First-principles data

Compound  Case  Theory  Remark  Result
alpha-SnO  Vac(O)–F(O), charge +1, atom: F with 4 Sn at 2.30 to 2.44 Å and 3 O at 2.57 to 2.62 Å, part of the defect  r²SCAN ΔSCF  such values missed their lab check, which had only other elements  F 1s BE shift referenced to the fluorine-on-oxygen defect with charge +1 -0.14 eV; initial-state F 1s binding-energy shift with respect to the F_O defect with charge +1 -0.01 eV; final-state contribution to the F 1s core-level shift relative to F on the O site in charge state +1 -0.13 eV
pristine In0.5Ga0.5As (110) facet  F atom (in F3S, which has no bond to the surface; bonded to S; F-S 1.57 Å; one of 2 alike) of reacted SF6 (split into F3S (with no bond to the surface), F (on In), F (on As) and F (on Ga)), adsorbed at an areal density of 0.69/nm²  HSE06 ΔSCF on r²SCAN+rVV10 geometries  not checked against measurements; the alloy is an ordered stand-in; other products may be lower; less sure, as electrons probably drifted into a level that the hole pulls down; a charge-transfer final state, so the main line may lie higher  ΔBE(F 1s) vs. F bonded to S in SF6(g) -1.81 eV
bare C54-TiSi2(001)  F atom (bonded to C) of intact adsorbed CF, coverage 0.64 per nm²  RPBE ΔSCF on r²SCAN+rVV10 geometries  not checked against measurements; the thin slab distorts; the surface is metastable, as it has a lower form; at best metastable, as a reacted form is lower  BE(F 1s) + Φ(adsorbate-free surface) − BE(F 1s, F bonded to H in HF gas) -5.20 eV
pristine monoclinic HfO2(001)  F atom (bonded to C; F-C 1.32 Å; one of 2 alike) of intact adsorbed hexafluoroacetylacetone (enol), adsorbed at an areal density of 0.95/nm²  r²SCAN ΔSCF on r²SCAN+rVV10 geometries  not checked against measurements; the surface is metastable, as it has a lower form; at best metastable, as a reacted form is lower; a bond of the surface opens  core-level F 1s binding-energy shift relative to F bonded to C in gaseous Hhfac, a mean over 3 such atoms -0.27 eV; initial-state part of the F 1s shift (relative to F bonded to C in gaseous Hhfac, a mean over 3 such atoms) 0.71 eV; final-state (screening) part of the F 1s shift (relative to F bonded to C in gaseous Hhfac, a mean over 3 such atoms) -0.98 eV